First-principles data

[Fe(C6H5O7)(H2O)3] species in an aqueous medium, octahedral, sextet, ligand bound by 1 alcohol O and 2 carboxyl O, protonated at carboxyl O; ligand, in any protonation state: citrate
functional: ωB97M-V/SMD//B3LYP-D4 with no outer waters
Wiberg bond order from Fe to the ligand's alcohol O: 0.48
min. WBI, Fe–O(ligand carboxyl): 0.32
highest Fe–O(carboxyl) Wiberg bond order: 0.34
Fe–Ow Wiberg bond index (min): 0.18
WBI_max(Fe–OH₂): 0.19

the reaction CH3N* → CH2N* + H* on Si-terminated HfSi(210) (axes b < c < a)
functional: optB88-vdW//rev-vdW-DF2
remark: the same calculation in rev-vdW-DF2 missed its lab check
activation energy from the adsorbed reactant: 0.99 eV

C substituting for Si close to the interface between SiO2 and 4H-SiC(1-100), 2.8 Å into the 4H-SiC from interface 1, at a site bonded to 4 C
functional: r2SCAN
remark: one site in one model; the same calculation in HSE06 missed its lab check
effective electron correlation energy, U_eff, of the defect in charge state 0: 3.48 eV

c-boron nitride, P in an interstitial position
functional: r2SCAN with HSE06 band edges
remark: a lower state may be missing; an unsure finite-size correction; the guest may have taken a host atom's site; such peaks were too low in GaN
Eem (radiative e⁻ capture, initial charge +3): 1.27 eV

HfCl4 adsorbed on Cl-terminated Si(100)-(2×1) with one Cl per dimer atom, coverage 0.85 per nm², intact
functional: HSE06-D3//r2SCAN+rVV10
remark: not checked against measurements
adsorption energy, defined as E(adsorbate/surface) − E(surface) − E(free adsorbate): -0.44 eV

GdScO3 perovskite, stress-free, space group Pnma
functional: r2SCAN+rVV10
remark: not checked against measurements
effective CN of Sc atoms: 6
max. Sc displacement from ideal site: 0.00 angstrom
max. O displacement from ideal site: 0.73 angstrom

B4 zinc monoxide, complex of a vacant O site and Cu incorporated on the Zn sublattice, charge +2, spin 1/2, about Cs symmetry, nucleus: Zn with 4 O at 1.95 to 2.01 Å, 3.15 Å from the atom with the most spin, mean of 2 alike
functional: r2SCAN on HSE06 geometries
eQV_zz/h (⁶⁷Zn): 9.15 MHz
Voronoi spin population of the atom: 0.008 electrons

a-InGaZnO4 (cooling rate 3 K/ps), O atom (bonded to 3 In and 1 Zn; 3.21 Å from the defect) at interstitial H (charge -1; as a hydroxyl; nearest metals Ga at 2.4 Å, Zn at 2.5 Å, Zn at 2.6 Å, In at 2.7 Å and In at 2.8 Å)
functional: r2SCAN
remark: not checked against measurements; a learned potential made the glass; metals trap two of the electrons, and in HSE06 such forms are almost never as stable as charge +1; includes a lasting rearrangement of the glass; without the cell's charged background, about 0.2 eV higher per unit of positive charge; with the core hole its sign may differ
initial-state oxygen 1s core-electron binding energy minus its mean value in the film without defects: -0.26 eV
O 1s BE shift (initial state only, same atom, defective minus pristine): -0.40 eV

rearranged form of amorphous Al2O3 with OH, after replacing 5.4 OH per nm² by F, reaction OH(surface) + 1/2 F2(g) → F(surface) + 1/2 O2(g) + 1/2 H2(g), 1.11 nm² cell
functional: rev-vdW-DF2//r2SCAN+rVV10
remark: not checked against measurements; a rebuilt layer, which a real surface needn't reach; one patch of a glass that a learned potential made
mean ΔE_rxn from zero up to this coverage: -0.65 eV

amorphous In-Zn oxide (In:Zn = 1:1), Zn atom (bonded to 4 O at 1.97 to 2.02 Å), defect-free, quenched sample 2
functional: LAK on r2SCAN geometries
remark: such values missed their lab check; a learned potential made the glass; the sign means little, as η is near 1
⁶⁷Zn quadrupole coupling constant (C_Q): 20.4 MHz

SiHCl3* → SiHCl2* + Cl* on Rh(111)
functional: RPBE//rev-vdW-DF2
remark: it probably has a faster way to split; the reactant is unbound in this method, so this means little
activation energy from the adsorbed reactant: 0.63 eV

a 5-atom Ni cluster on θ-TaN(0001), with a full layer of NH in the places of the next N, lowest form found, unreacted with the surface
functional: PBEsol
remark: the same calculation in r2SCAN+rVV10 missed its lab check; a much lower form may have been missed; rests on an intact structure that is metastable against reacting with the surface; an idealized termination
Eb/n relative to isolated adatoms (positive = attractive): 0.18 eV
single-atom removal energy, referenced to an isolated adatom on the surface: -0.26 eV
energy per atom relative to the bulk metal: 2.00 eV
average energy per atom needed to remove all atoms of the cluster from the surface to vacuum as free atoms: 3.46 eV
energy cost of dividing into two surface-bound clusters with 3 and 2 atoms: 1.76 eV